At the r2SCAN+SOC level, Zn substituting for Si (next to 3 Co, 5 Sc and 1 Si) in Sc3Co2Si3 (space group Cmcm) (1 in 18) shows an average DOS within approximately ±0.4 eV of the Fermi level of 0.599 states/eV per atom.

According to SCAN, Ge₅Si (space group P6̄2m, hexagonal) (remark: doubtful: it includes the strain energy of another functional's geometry) has an E_form of 0.0 eV per atom.

According to DFT-PBEsol, a Ga atom occupying a Ge lattice site in Ti₅Ge₃ (space group P3̄1m, trigonal) (1/18 substitution) has a substitution energy of 0.7 eV.

At the r2SCAN+D3(BJ) level, Hf₃S₃Se₂Te (space group P3m1, trigonal) shows a lattice constant a of 3.720 angstrom and a unit cell dimension c of 18.48 angstrom.

At the DFT (r2SCAN) level, the Zr₂Rh₂Ag (100) surface (space group P4/mbm, tetragonal) (11.2 Å thick layer) shows a surface energy of 1.9 J/m2.

According to hybrid DFT (HSE06), CePd₂In₈ (space group C2/m, monoclinic) has a theoretical band gap E_g of 0.0 eV.

At the DFT-PBEsol level, the Ga₂Al₃As₃Sb₂ (100) surface (space group Imm2, orthorhombic) (8.3 Å thick layer) shows an ionisation energy of 4.8 eV.

At the vdW-DF-cx level, a Br atom occupying a Se lattice site in a sheet of Pd₂Te₂SeS (1/4 substitution) shows an average DOS within approximately ±0.4 eV of the Fermi level of 0.476 states/eV per atom.

According to OFR2, a Rh atom occupying a Nb lattice site in NbIr (space group P4/mmm, tetragonal) (6.25% Rh doping) has an average DOS within approximately ±0.4 eV of the Fermi level of 0.753 states/eV per atom.

According to DFT (r2SCAN), a Cu atom occupying a Pb lattice site in LiPbBr₃ (space group P2₁/m, monoclinic) (1/6 substitution) has a theoretical widest DOS gap near the Fermi level E_F of 2.497 eV and a theoretical HOMO-LUMO energy gap ΔE_HL of 0.883 eV.

According to HISS, CeTeCl (space group P4/nmm, tetragonal) has a net magnetization of 0.3 Bohr magnetons per atom.

At the OFR2 level, a Pb atom occupying an In lattice site (10-fold site) in RhIn₅ (space group I4/mcm, tetragonal) (1/20 substitution) (remark: doubtful) shows an average DOS within approximately ±0.4 eV of the Fermi level of 0.397 states/eV per atom.